Simulation summary

DFT-r2SCAN predicts that PdPtSn (P63/mmc) has a nearest-neighbour Pt–Sn distance of 2.62 Å and a Pd–Pd nearest-neighbor distance of 2.86 Å.

DFT-r2SCAN predicts that La2ZrN2Te2 (I4/mmm) has a nearest-neighbour Zr–N distance of 2.17 Å, a nearest-neighbour La–N distance of 2.78 Å and a nearest-neighbour Zr–Te distance of 3.01 Å.

DFT-r2SCAN gives Li2OsO5 (Cc) a nearest-neighbour Os–O distance of 1.73 Å and a nearest-neighbour Li–O distance of 1.89 Å.

DFT-r2SCAN predicts that La6PdIn3 (P21/m) has a nearest-neighbour La–Pd distance of 3.01 Å, a La–La nearest-neighbor distance of 3.19 Å and a nearest-neighbour La–In distance of 3.28 Å.